DFT results

InScTe3 (C2/m) by HSE → theoretical band gap 0.85 eV
CuS3Ta (Pnma) by r2SCAN+rVV10 → energy of the cheapest swap of two unlike atoms 2.67 eV